amorphous In-Zn oxide (In:Zn = 1:3), Zn atom (bonded to 4 O; to 5 O without the defect; 2.28 Å from the defect) at an O vacancy (charge +2; the missing O was bonded to 1 In and 3 Zn; nearest metals Zn at 2.3 Å, In at 2.3 Å, Zn at 2.6 Å, Zn at 2.7 Å and Zn at 2.7 Å)
functional: LAK on r2SCAN geometries
remark: such values missed their lab check; a learned potential made the glass
⁶⁷Zn quadrupolar coupling constant C_Q: 15.9 MHz

the aqueous cleavage of the Si-Cl bond of Si(SiH3)3-Cl (a cluster model of silicon after a halogen's etch) by HF2⁻, 6 further explicit waters, etchant at 1 mol/L, associative path
functional: ωB97M-V/SMD//B3LYP-D4
remark: this method missed its lab check; rough, as its top isn't a saddle
activation free energy at 25 °C (largest rise from the reactants or any earlier minimum): 44.8 kJ mol⁻¹
log₁₀(k_TST/s⁻¹) per bond (25 °C, [etchant] = 1 M): 4.9
log10 k_Eyring (second order, per bond, k in L mol⁻¹ s⁻¹, dilute limit, 25 °C): 4.9

theta-alumina, N_O-N_O, charge -1, spin 1/2, on the O site with 3 Al at a mean 1.79 Å and the O site with 3 Al at a mean 1.79 Å, about C2h symmetry
functional: PBEsol on HSE06 geometries
remark: this charge is never the stable one
N↑ − N↓ summed over all Al atoms: 0.03 electrons
N↑ − N↓ summed over all N atoms: 0.89 electrons
N↑ − N↓ summed over all O atoms: 0.08 electrons

clean Cu(100) surface, C atom (bonded to 2 H and C, and to Cu of the surface; one of 2 alike) of intact adsorbed C2H4, coverage 0.99 per nm²
functional: r2SCAN+rVV10
interatomic distance between bonded C and H atoms: 1.09 Å
C–C bond length: 1.37 Å
C(adsorbate)-Cu(surface) bond distance: 2.18 Å
perpendicular height above the outermost heavy atom of the adsorbate-free substrate: 2.3 Å

sandwich of non-crystalline SiO2 between molybdenum (110) slabs enriched in oxygen by 1.8 atoms per nm², Mo atom (bonded to 1 F at 2.14 Å and 9 Mo at 2.64 to 3.15 Å; bonded to the added F; in the electrode's outer plane) at interstitial F (1.7 Å into the amorphous SiO2 from the electrode's outer plane) in a stack
functional: PBEsol ΔSCF on r2SCAN geometries
remark: atoms' shifts narrowly missed their lab check; one small model of the interface; the stack has a lower, rebuilt form
ΔEB(Mo 3d) relative to the same atom in the defect-free system: 0.25 eV
initial-state Mo 3d binding energy shift relative to the same atom in the defect-free structure: 0.28 eV
final-state (screening) contribution to the Mo 3d binding energy shift relative to the same atom in the defect-free structure: -0.03 eV

otherwise clean (001) surface of GaAs in the β2(2×4) structure, reaction H2(g) + CH3* → H* + CH4(g) (exchange with a surface group; the molecule's H atom bonds to the surface group's C atom, and the rest of the molecule stays on the surface) at a surface Ga atom at the trench's edge, a neighbouring As bears H, 2.55 nm² cell
functional: rev-vdW-DF2//r2SCAN+rVV10
remark: not checked against measurements
overall reaction energy, from separated reactants to separated products: 0.20 eV
reaction energy at the most stable site found, from separated reactants to separated products: -0.24 eV
reaction energy ΔE, separated reactants → adsorbed products (before desorption): 0.02 eV

scission of surface-bound CH3OH into surface-bound CH3 and OH on Ir(111) predosed with O to 9.7 atoms/nm², 1.03 nm² cell
functional: harmonic transition-state theory on r2SCAN+rVV10//rev-vdW-DF2
remark: the same calculation in rev-vdW-DF2 missed its lab check on clean surfaces' barriers; the layer rearranges into a higher form than its reference, and a lower one may exist; the barrier may be too high, as the path starts above the reactants' lowest state; the search may have missed a lower arrangement of the layer
log10(kf/s⁻¹) at 200 °C: -12.2
log10(kf/s⁻¹) at 300 °C: -7.8
log10(kf/s⁻¹) at 400 °C: -4.6
log10 of the reverse rate coefficient in s⁻¹ per surface site at 300 °C, for unit coverages of the reacting species: -3.2

AlAs (space group F-43m) doped with 3.4×10²⁰ cm⁻³ Se occupying 1.56% of the As sublattice, periodic array of neutral dopants, at the undoped r2SCAN lattice, no spin-orbit coupling
functional: TASK on r2SCAN geometries
remark: not checked against measurements
VBM energy of the doped crystal relative to the pristine VBM, after alignment at the host cores: -0.024 eV
spectral weight PKm(k) of the valence band edge state: 98 %
Se contribution to the valence band maximum: 0.4 %
shift of the conduction band minimum on doping, referenced to the host atomic cores: -0.049 eV
remaining spectral weight at the bottom of the conduction band: 99 %
selenium character of the conduction band edge: 1.6 %

β-Si3N4(10-10) surface terminated with 4.5 NH2 and 4.5 NH per nm², band of the wag of NH2 bonded to Hf and Si (mixed with the twist of NH2 bonded to Hf and Si; one mode per cell) at the reacting site after the step N-H* + HfCl4 → N-HfCl3* + HCl, 1.3 nm² cell
functional: PBEsol
remark: not checked against measurements; the product may have lower forms; rough, from few k-points
absolute IR intensity A per cell (E ∥ surface, both directions summed): 140 km/mol

diamond cubic silicon, Vac_Si-Bi_Si, charge -1, spin 1, about C3v symmetry, nucleus: Si with 4 Si at 2.36 to 2.37 Å, 3.92 Å from the atom with the most spin, mean of 6 alike
functional: DD-PBE0 on HSE06 geometries
remark: the isotropic part lacks core polarization
²⁹Si isotropic hyperfine coupling constant: -8.80 MHz
axial component b of the ²⁹Si hyperfine tensor (A∥ = a + 2b): -1.92 MHz

InP in F-43m, Ni on In's site at the In core of the 90° Shockley partial, Burgers vector 1/6⟨112⟩, line along ⟨110⟩, glide plane (111), core structure: glide set, with the double-period reconstruction, one defect per 16.7 Å of line
functional: HSE06 on r2SCAN geometries
remark: not checked against measurements
most stable charge state at the dislocation core with the Fermi level 64% of the way up the gap: 2 e
equilibrium charge state q in the bulk for EF = E_VBM + 64% of Eg: -1 e
bulk defect level (0/-1) above Ev: 0.23 eV

amorphous In-Ga-Zn oxide (In:Ga:Zn = 10:1:1), O atom (neighbours Ga at 1.85 Å (which has 4 O), Zn at 1.96 Å (4 O), In at 2.17 Å (6 O), In at 2.43 Å (4 O); 3.01 Å from the defect) at an O vacancy with one H 2.5 Å away (charge -1; as H on metal; the missing O was bonded to 3 In and 1 Ga; the metals nearest to the vacant site are Ga at 1.6 Å, In at 2.1 Å, In at 2.2 Å, In at 2.4 Å and In at 3.6 Å)
functional: r2SCAN
remark: such values missed their lab check; a learned potential made the glass; the structure isn't a minimum in HSE06; metals trap two of the electrons, and in HSE06 such forms are almost never as stable as charge +1
C_Q(¹⁷O): 2.13 MHz
quadrupolar asymmetry parameter ηQ: 0.34